Calculated properties

hexagonal Co3 Mo1 (P-6m2, no. 187) by GGA-PBE → D(E) averaged from about 0.2 eV below to about 0.2 eV above EF 1.050 states/eV per atom, average Fermi velocity 3.166 10⁵ m/s, degree of spin polarisation around EF -40.85 %, largest local spin magnetic moment μ_spin 1.770 μ_B
rhombohedral Cd1 Mn1 S1 Se1 (R3m, no. 160) by GGA-PBEsol (remark: not the ground state) → cell volume per atom 19.4 Å³/atom
hexagonal Al1 As3 La2 (P-6m2, no. 187) by GGA-PBEsol → ΔHf -0.86 eV atom⁻¹
pyrite-type zinc diselenide (Pa-3, no. 205), -2% [110] uniaxial strain by PET-OMat-S (machine-learned potential) → energy relative to the unstrained structure 1.863 meV per atom, uniaxial tensile stress (negative in compression) -1.423 GPa
CoAl5 (R-3c) by GGA-PBEsol → lowest zone-center optical phonon frequency (negative if imaginary) -90.52 cm^-1
hexagonal TiAl (titanium monoaluminide) (P-6m2, no. 187), (11-20) in-plane biaxial strain of -0.8% by GGA-PBE → lattice constant a 2.872 Å, unit-cell parameter c 4.608 Å, ρ_calc 3.739 g/cm3, ⟨dNN⟩ 2.838 Å, d_min(Ti–first shell) 2.838 Å, longest Ti–neighbour distance in the first coordination sphere 2.915 Å; vs measured: unstrained TiAl (P4/mmm): density = 3.8 g/cm³ (stoichiometric binary)
GaAlP2 (Pmn21) by GGA-PBE → cell volume per atom 21.1 Å³/atom
tetragonal Bi1 I1 La1 Na1 (P4/mmm, no. 123) by GGA-PBE → cell volume per atom 36.2 Å³/atom
monoclinic Co4 Ge4 Sr1 Zr1 (C2/m, no. 12), (010) in-plane biaxial strain of +1.5% by SevenNet-l3i5 (machine-learned potential) → energy relative to the unstrained structure 3.642 meV per atom, average in-plane stress (tensile positive) 2.394 GPa
rock-salt vanadium mononitride by GGA-PBEsol → D(E) averaged from about 0.2 eV below to about 0.2 eV above EF 0.845 states/eV per atom
tetragonal ordered Cd0.5Zn0.5Te (P-4m2, no. 115) by MACE-MPA-0+D3(BJ) (machine-learned potential) → cell volume per atom 31.7 Å³/atom
orthorhombic Ba1 O6 Pb1 Ti2 (Pmm2, no. 25) by GGA-PBEsol → ΔHf -2.82 eV atom⁻¹
NiO, sheet, +2% biaxial strain in its plane by rigid-ion Morse (force field) → energy relative to the unstrained structure 15.78 meV per atom, average in-plane stress (tensile positive) 2.958 N/m
Ga3P2As (P3m1), at 2 GPa by HSE06@PBE → computed minimum direct band gap 2.237 eV
Ge3Si3N8 (P-6), -1.5% biaxial strain in the (0001) plane by HSE06@PBE → computed electronic band gap 4.78 eV
tetragonal Mn6 N2 Pt1 Ta1 (P4/mmm, no. 123) by PET-OMat-S (machine-learned potential) → K0 133 GPa
monoclinic Co6 Fe5 Ti1 (P2/m, no. 10) by EAM (force field) → K0 183 GPa
Hf1 S6 Ta1 Zr1, two-dimensional (2D) nanosheet, under an in-plane biaxial strain of +1.5% by GGA-PBEsol → D(E) averaged from about 0.2 eV below to about 0.2 eV above EF 0.364 states/eV per atom
GeSi2O6 (C2), +1% uniaxial strain along [001] by rigid-ion Morse (force field) → lowest zone-center optical phonon frequency (negative if imaginary) 138.5 cm^-1
monoclinic B1 C3 Co1 Sc3 (Cm, no. 8), +0.75% [100] uniaxial strain by DFT-LDA → D(E) averaged from about 0.2 eV below to about 0.2 eV above EF 0.441 states/eV per atom, energy relative to the unstrained structure 0.429 meV per atom, uniaxial tensile stress (negative in compression) 2.136 GPa
monoclinic Be3 Mg3 S8 Zn2 (C2/m, no. 12), 8 GPa by HSE06@PBE → computed electronic band gap 1.97 eV
B1 neodymium monosulfide, (001) in-plane biaxial strain of -2% by GGA-PBE → magnetic moment per atom 1.80 μ_B/atom
monoclinic Mg2 O3 Zn1 (C2/m, no. 12), (010)-plane biaxial strain: -3%, cell clamped out of plane by GGA-PBE → harmonic mean of the directional hole effective masses 1.329 m₀, energy relative to the unstrained structure 23.40 meV per atom, average in-plane stress (tensile positive) -13.29 GPa
LuTaO4 (P21) by GGA-PBE → average electron effective mass 1.77 m₀
tetragonal Si2 Tc2 Th1 (I4/mmm, no. 139), (001) in-plane biaxial strain of -0.8% by r²SCAN+SOC → D(E) averaged from about 0.2 eV below to about 0.2 eV above EF 0.902 states/eV per atom, energy relative to the unstrained structure 0.917 meV per atom, average in-plane stress (tensile positive) -0.810 GPa
rhombohedral Hg1 S1 Se1 Zn1 (R3m, no. 160) by Stillinger-Weber (force field) → cell volume per atom 23.8 Å³/atom
monoclinic Co3 Pt1 Ru2 Ta2 (C2/m, no. 12) by GGA-PBE (remark: doubtful: it includes the strain energy of another functional's geometry) → ΔHf -0.25 eV atom⁻¹
rhombohedral ordered Hg0.5Zn0.5Te (R3m, no. 160) by GGA-PBE (remark: doubtful) → GH 15.97 GPa, Young's modulus (Voigt–Reuss–Hill average) 42.08 GPa, elastic stiffness coefficient c11 61.31 GPa, elastic stiffness coefficient c12 28.07 GPa, elastic stiffness coefficient c13 23.99 GPa, elastic stiffness coefficient c33 71.49 GPa
Sc2GaAlO6 (P-6m2) by rVV10 → average electron effective mass 0.56 m₀
trigonal As1 In3 P2 (P3m1, no. 156), (0001) in-plane biaxial strain of +0.75% by GFN1-xTB (tight binding) (remark: without LO-TO splitting) → highest phonon wavenumber at q = 0 (without LO–TO splitting) 334 cm^-1
KTlCr2F6 (Fm-3m), +3% biaxial strain in the (001) plane by r2SCAN meta-GGA → magnetic moment per atom 0.80 μ_B/atom
FeB-type titanium monoboride, +6.75% [001]/[010] shear strain by GGA-PBEsol → ⟨dNN⟩ 2.028 Å, d_min(B–first shell) 1.769 Å, longest B–neighbour distance in the first coordination sphere 1.846 Å